ordered Sn0.25Ge0.75 (C2), neutral v_Ge (site 3 of 5), 36-atom cell by DFT-LDA -> mean density of states in a window of roughly ±0.4 eV centred on EF 0.220 states/eV per atom
W5Mo3 (P4/mmm), neutral W vacancy (site 2 of 3), 32-atom cell by DFT (PBEsol) -> mean density of states in a window of roughly ±0.4 eV centred on EF 0.594 states/eV per atom
In3S4 (I41/amd) by HSE06 hybrid DFT -> mean density of states in a window of roughly ±0.4 eV centred on EF 0.292 states/eV per atom
Ti3Bi (C2), neutral v_Ti (11-fold site), 32-atom cell by r2SCAN+D3(BJ)-ATM -> mean density of states in a window of roughly ±0.4 eV centred on EF 1.041 states/eV per atom
MgSc2Al9 (P4/mmm), Hf substituting for Sc, 1 in 8 by HISS -> mean density of states in a window of roughly ±0.4 eV centred on EF 0.310 states/eV per atom
rocksalt indium monotelluride, As_In, 12.5% As by WC -> mean density of states in a window of roughly ±0.4 eV centred on EF 0.443 states/eV per atom
1T-niobium disulfide, N_S, 1 in 18 by r2SCAN+D3(BJ) -> mean density of states in a window of roughly ±0.4 eV centred on EF 0.420 states/eV per atom
ordered Sn0.4Si0.1Ge0.5 (Cm), In_Sn (site 2 of 4), 1 in 12 by r2SCAN meta-GGA -> mean density of states in a window of roughly ±0.4 eV centred on EF 0.115 states/eV per atom